Calculated properties

- amorphous SiO2 with 4.1 OH/nm², band of the N-C stretch of CH3 bonded to N (mixed with the N-C stretch of CH2 bonded to C and N; one mode per cell) at the reacting site before the step O-H* + (O)2Hf(NEtMe)2* → (O)3Hf(NEtMe)* + HNEtMe (earlier: Hf(NEtMe)4 binds at O-H and loses NEtMe as HNEtMe, then the grafted group loses NEtMe as HNEtMe to another O-H), supercell cross-section 1.5 nm²: rev-vdW-DF2 (remark: not checked against measurements; one small patch, and a learned potential made the glass) IIR per cell (E ⊥ surface) 0.8 km/mol